First-principles data

Compound; System; Theory; Remark; Result
Nb₂AlC MAX phase; -; PBEsol + Boltzmann transport; the same calculation in r2SCAN missed its lab check; "phonon-limited electrical resistivity along a at 373 K 16.0 μΩ·cm; phonon-limited electrical resistivity along c at 373 K 70.7 μΩ·cm; ρph,avg at 373 K (average over directions) 21.5 μΩ·cm"
reaction Al(C2H5)2(acac)* → Al(C2H5)(acac)* + C2H5* on Al/Ni-terminated NiAl(110); acac: acetylacetonate; rev-vdW-DF2; this method puts whole depositions too far uphill; ΔEr (each adsorbed species calculated separately) -0.08 eV